## Tb3WO6(BO3) in P63, Nb on W's site, in the growth that favours it most
r²SCAN with HSE06 band edges results
remark: further charges may be stable
formation energy at the VBM for charge state 0: 1.89 eV
formation energy at the VBM for charge state -1: 2.96 eV

## B-Nb₂O₅ in C2/c, point defect C_O, site 8f at 0.11 0.45 0.97, in the growth that favours it most
r²SCAN with HSE06 band edges results
formation energy at the VBM for charge state +4: -8.34 eV
formation energy at the VBM for charge state +2: -1.97 eV
formation energy at the VBM for charge state +1: 1.15 eV
formation energy at the VBM for charge state -1: 8.07 eV
formation energy at the VBM for charge state -2: 10.96 eV